DFT results

* tetragonal TaW2Pd(001) in P4/nmm: RPBE RPBE molecular adsorption energy of H2O -0.13 eV